Computed values

At the RPBE//rev-vdW-DF2 level, the dissociation of adsorbed SiHCl3 into adsorbed SiCl3 and H on Mo(321) (remark: the path may rise further; it probably has a faster way to split; only an estimate, as no saddle converged; further bonds break past the saddle) shows a reaction barrier measured from the adsorbed reactant of 0.14 eV and a saddle-point energy with respect to the gaseous reactant of 0.21 eV. At the RPBE//rev-vdW-DF2 level, the reaction W((CH3)3CN)2* → W(CH3C(CH2)(CH3)N)((CH3)3CN)* + H* on Si-terminated tetragonal WSi2(112) shows a reaction barrier measured from the adsorbed reactant of 1.61 eV. At the rev-vdW-DF2 level, the reaction Mo((CH3)3CN)2(HN(CH3)2)(NH2)* → Mo((CH3)3CN)2(NH2)* + HN(CH3)2* on Mo/N-terminated β-Mo2N(001) (remark: this method missed its lab check; the program warned about an electronic state; the barrier may be too low, as DFT didn't follow the whole path) shows a reaction barrier measured from the adsorbed reactant of 0.26 eV. At the RPBE//rev-vdW-DF2 level, the elementary step SiI2CH3* + * → SiICH3* + I* on C54-TiSi2(111) with Si termination shows a reaction barrier measured from the adsorbed reactant of 0.06 eV. According to optB88-vdW//rev-vdW-DF2, the reaction Cu(hfac)2* → Cu(hfac)* + hfac* on Al-terminated θ-CuAl2(001) (hfac: hexafluoroacetylacetonate) (remark: the same calculation in rev-vdW-DF2 missed its lab check; it probably has a faster way to split) has a reaction barrier measured from the adsorbed reactant of 0.29 eV and a saddle-point energy with respect to the gaseous reactant of -6.31 eV. According to r²SCAN+rVV10//rev-vdW-DF2, the decomposition of the HCl adsorbate to Cl and H adatoms on silicon-terminated tetragonal MoSi2(112) (remark: the same calculation in rev-vdW-DF2 missed its lab check) has a reaction barrier measured from the adsorbed reactant of 0.24 eV and a saddle-point energy with respect to the gaseous reactant of -0.05 eV. According to optB88-vdW//rev-vdW-DF2, *H2O → *OH + *H on the Co/Si-terminated CoSi(100) facet (remark: the same calculation in rev-vdW-DF2 missed its lab check) has a reaction barrier measured from the adsorbed reactant of 0.90 eV and a saddle-point energy with respect to the gaseous reactant of 0.22 eV. At the optB88-vdW//rev-vdW-DF2 level, Al(CH3CH(CH2)CH3)2I(ad) → Al(CH3CH(CH2)CH3)2(ad) + I(ad) on Al3Ta(110) (Al-terminated) (remark: the same calculation in rev-vdW-DF2 missed its lab check; a lower path, on which other bonds change too, may exist) shows a reaction barrier measured from the adsorbed reactant of 0.54 eV and a saddle-point energy with respect to the gaseous reactant of -1.18 eV.